First-principles data

Calculations on the reaction C6H6O3P* + H* → C6H6 + HO3P* at a full inhibitor layer of phenylphosphonic acid (bound by PhPO3H2 + OH* → PC6H6O3* + H2O; 3.6 per nm²) on amorphous Al2O3 surface bearing 7.2 OH groups per nm² (1.11 nm² surface unit cell) with transition-state theory on optB88-vdW//r2SCAN+rVV10 (remark: r2SCAN+rVV10 missed its lab check on layers' densities and losses; a higher saddle may lie on the way; one patch of a glass that a learned potential made; the loss may only thin the layer; the slab has a lower form) yield a log10 of the site-normalized net reaction rate in s⁻¹ at 150 °C, with competing channels neglected of -18.3, a log10 of the site-normalized net reaction rate in s⁻¹ at 250 °C, with competing channels neglected of -12.3, a log10 of the site-normalized net reaction rate in s⁻¹ at 350 °C, with competing channels neglected of -8.2 and a log10 of the site-normalized net reaction rate in s⁻¹ at 450 °C, with competing channels neglected of -5.3.

With transition-state theory on optB88-vdW//r2SCAN+rVV10, we obtain for the reaction O-H* + Ru(tmm)(CO)3 → O-Ru(CO)3(tmm·H)* (Ru(tmm)(CO)3 = tricarbonyl(trimethylenemethane)ruthenium) at a full inhibitor layer of acetic acid (bound by AcOH + OH* → C2H3O2* + H2O; 3.4 per nm²) on amorphous SiO2 surface bearing 4.1 OH groups per nm² (cell footprint 1.45 nm², gas pressure set to 10 Pa) (remark: not checked against measurements; an unconfirmed saddle; one patch of a glass that a learned potential made; the product can fall back, so it assumes a further step that takes 1 s; the slab has a lower form; with estimated vibrations) a log10 of the site-normalized net reaction rate in s⁻¹ at 150 °C, with competing channels neglected of -22.2, a log10 of the site-normalized net reaction rate in s⁻¹ at 250 °C, with competing channels neglected of -20.7 and a log10 of the site-normalized net reaction rate in s⁻¹ at 350 °C, with competing channels neglected of -19.7.

Calculations on the reaction O-H* + HfCp2Me2 → O-Hf(C5H5)Me2* + CpH (HfCp2Me2 = bis(cyclopentadienyl)dimethylhafnium) on amorphous HfO2 surface bearing 6.7 OH groups per nm² (cell footprint 1.19 nm², gas pressure set to 10 Pa) with transition-state theory on r2SCAN+rVV10 (remark: this method missed its lab check on sticking probabilities; one patch of a glass that a learned potential made; with estimated vibrations) yield a log10 of the site-normalized net reaction rate in s⁻¹ at 150 °C, with competing channels neglected of -3.3, a log10 of the site-normalized net reaction rate in s⁻¹ at 250 °C, with competing channels neglected of -3.1, a log10 of the site-normalized net reaction rate in s⁻¹ at 350 °C, with competing channels neglected of -3.0 and a log10 of the site-normalized net reaction rate in s⁻¹ at 450 °C, with competing channels neglected of -2.9.

With transition-state theory on optB88-vdW//r2SCAN+rVV10, we obtain for the reaction Ru(acac)2(CO)2 → Ru(acac)2(CO)* + CO* (Ru(acac)2(CO)2 = bis(acetylacetonato)dicarbonylruthenium) at a full inhibitor layer of (dimethylamino)trimethylsilane (bound by SiMe3(NMe2) → SiC5H14N* + ½ H2; 1.9 per nm²) on bare Ru(0001) surface (cell footprint 1.57 nm², gas pressure set to 10 Pa) (remark: not checked against measurements; a lower path may exist; from a constrained structure, not a true saddle; the inhibitors move aside, over an unknown barrier; the product can fall back, so it assumes a further step that takes 1 s; the top may be a constrained point on the way into the layer; with estimated vibrations) a log10 of the site-normalized net reaction rate in s⁻¹ at 150 °C, with competing channels neglected of 0.3, a log10 of the site-normalized net reaction rate in s⁻¹ at 250 °C, with competing channels neglected of -1.9 and a log10 of the site-normalized net reaction rate in s⁻¹ at 350 °C, with competing channels neglected of -4.1.

With transition-state theory on ωB97M-V//r2SCAN+rVV10, we obtain for the reaction Mo(CO)6 → Mo(CO)5* + CO on amorphous Si3N4 with 4.3 F and 4.3 NH per nm² (1.16 nm² cell, gas at 10 Pa) (remark: r2SCAN+rVV10 missed its lab check on sticking probabilities; its edge-sharing tetrahedra may be unusually reactive; one patch of a glass that a learned potential made; the slab has a lower form) a log10 of the site-normalized net reaction rate in s⁻¹ at 150 °C, with competing channels neglected of -8.1, a log10 of the site-normalized net reaction rate in s⁻¹ at 250 °C, with competing channels neglected of -6.5, a log10 of the site-normalized net reaction rate in s⁻¹ at 350 °C, with competing channels neglected of -5.4 and a log10 of the site-normalized net reaction rate in s⁻¹ at 450 °C, with competing channels neglected of -4.6.

With transition-state theory on rev-vdW-DF2//r2SCAN+rVV10, we obtain for the reaction Ru(EtCp)(dmpd) → Ru(dmpd)* + EtCp* (Ru(EtCp)(dmpd) = (2,4-dimethylpentadienyl)(ethylcyclopentadienyl)ruthenium) at a full inhibitor layer of 3-hexyne (bound by hexyne → C6H9* + ½ H2; 2.8 per nm²) on bare TiN(100) (1.78 nm² cell, gas at 10 Pa) (remark: not checked against measurements; a surface atom is drawn up, over an unknown barrier; from a constrained structure, not a true saddle; the final products' energy is unknown; with estimated vibrations) a log10 of the site-normalized net reaction rate in s⁻¹ at 150 °C, with competing channels neglected of -55.1, a log10 of the site-normalized net reaction rate in s⁻¹ at 250 °C, with competing channels neglected of -44.8 and a log10 of the site-normalized net reaction rate in s⁻¹ at 350 °C, with competing channels neglected of -37.8.

With transition-state theory on optB88-vdW//r2SCAN+rVV10, we obtain for the reaction Hf(OtBu)4 → Hf(OtBu)3* + OtBu* (Hf(OtBu)4 = tetrakis(tert-butoxo)hafnium) at a full inhibitor layer of butanal (bound by butanal → C4H7O* + ½ H2; 4.0 per nm²) on bare W(110) (1.48 nm² cell, gas at 10 Pa) (remark: not checked against measurements; from a constrained structure, not a true saddle; the final products' energy is unknown; with estimated vibrations) a log10 of the site-normalized net reaction rate in s⁻¹ at 150 °C, with competing channels neglected of -58.1, a log10 of the site-normalized net reaction rate in s⁻¹ at 250 °C, with competing channels neglected of -48.4 and a log10 of the site-normalized net reaction rate in s⁻¹ at 350 °C, with competing channels neglected of -41.8.